Computed values

With DFT (PBEsol), we obtain for the cubic ScTiOs2 (110) surface [Fm-3m, No. 225] a γ_surf of 2.63 J/m2.

With r2SCAN meta-GGA, we obtain for the orthorhombic SrCo2Al9 (010) surface [Cmc2_1, No. 36] (non-spin-polarized) a γ_surf of 0.73 J/m2.

With r2SCAN meta-GGA, we obtain for the orthorhombic Ge2ON2 (001) surface [Cmc2_1, No. 36] (remark: may be polar) a γ_surf of 1.92 J/m2.

Calculations on the rhombohedral GaGeCN (01-18) surface [R3m, No. 160] with r2SCAN meta-GGA yield a γ_surf of 2.35 J/m2.

Calculations on the orthorhombic GdBiCr2O6 (010) surface [Pmc2_1, No. 26] with r2SCAN meta-GGA yield a γ_surf of 1.37 J/m2.

With r2SCAN meta-GGA, we obtain for the orthorhombic Sc6Ag5 (001) surface [Immm, No. 71] a γ_surf of 1.18 J/m2.

Calculations on the orthorhombic RbKPt (101) surface [Pnma, No. 62] with r2SCAN+rVV10 (remark: perhaps lowered by a distortion) yield a γ_surf of 0.40 J/m2.

With r2SCAN meta-GGA, we obtain for the tetragonal LaCu2Ga8 (116) surface [I4/mmm, No. 139] a γ_surf of 0.95 J/m2.

Calculations on the tetragonal Cs2RbTlCu4Ge4Se12 (210) surface [P4cc, No. 103] with r2SCAN meta-GGA yield a γ_surf of 0.18 J/m2.

With DFT (PBEsol), we obtain for the tetragonal Y2Au6Cd (110) surface [I4/mmm, No. 139] a γ_surf of 0.89 J/m2.

With r2SCAN+rVV10, we obtain for the tetragonal Li6Cd5SnSb4 (211) surface [I-4, No. 82] a γ_surf of 0.51 J/m2.

With r2SCAN+D4, we obtain for the hcp zirconium (11-22) surface a γ_surf of 1.95 J/m2. Experimentally, Zr (α (hcp), P63/mmc) has a mean surface energy of 1.9 J/m².